Computed values

Compound & Symmetry & System & Functional & Remark & Result \\
\hline
Mg-Cu-Al compound MgCuAl2 & - & (001)-oriented film, approx. thickness 11 Å, In instead of the outermost Al & DFT-PBEsol & doubtful & D(E) averaged from about 0.2 eV below to about 0.2 eV above EF 0.461 states/eV per atom \\
hexagonal lanthanum vanadium germanide (LaVGe3) & P63/mmc & K_La defect, substitution level 1/6 & DFT-PBEsol & - & D(E) averaged from about 0.4 eV below to about 0.4 eV above EF 0.425 states/eV per atom \\
monoclinic AlB4N3P2 & Cm & Al_P^{0} defect (4-fold site), 30-atom simulation cell & DFT-PBEsol & - & D(E) averaged from about 0.4 eV below to about 0.4 eV above EF 0.052 states/eV per atom \\
cubic tricobalt tetrasulfide & Fd-3m & P_S defect, 12.5% P-doped & DFT-PBEsol & doubtful: the cells may differ in a second way, such as a distortion that only some of them made, so their differences needn't come from the stated change & D(E) averaged from about 0.4 eV below to about 0.4 eV above EF 0.620 states/eV per atom \\